DFT results

Crystal; Case; Method; Remark; Log10 of the rate constant of crossing the barrier in s⁻¹ (from the adsorbed state, 100 °C); Log10 of the rate constant of crossing the barrier in s⁻¹ (from the adsorbed state, 200 °C); Log10 of the rate constant of crossing the barrier in s⁻¹ (from the adsorbed state, 300 °C); Log10 of the rate constant of crossing the barrier in s⁻¹ (from the adsorbed state, 400 °C)
α-cristobalite SiO2(101) surface with a single-silanol density of 4.9 nm⁻²; "reaction O-SiCl3* + H2O + H2O → O-SiCl2(OH)* + HCl + H2O (co-reactant's ligand exchange; following O-H* + SiCl4 → O-SiCl3* + HCl; the grafted Si is bonded to one O of the surface), periodic surface cell, 1.63 nm²"; transition-state theory on ωB97M-V//r²SCAN+rVV10; "r2SCAN+rVV10 missed its lab check on barriers; a higher saddle may lie on the way; the products lie above the transition state"; 4.0; 5.6; 6.6; 7.3